First-principles data

AgIn2AsS2 (I-4m2), at 300 K by r2SCAN+rVV10 → median speed of heat-carrying phonons along the lowest-κ direction 1.4 km s⁻¹, median τph (heat carriers, lowest-κ direction) 19 ps
Cl2Re3Se4Tl (P-1), at a temperature of 300 K by r2SCAN+rVV10 → median phonon group velocity (heat-carrying modes, κ_max direction) 1.2 km s⁻¹, median heat-carrier lifetime in the most thermally conductive direction 8.0 ps